Calculated properties

PdGe3P2 in P1 by r2SCAN => theoretical density 5.718 g/cm3, average distance from each atom to its closest neighbor 2.370 angstrom, a 5.008 angstrom, b-axis length 5.709 angstrom, c-axis length 8.301 angstrom, average bond length from Ge to its 4 closest atoms 2.426 angstrom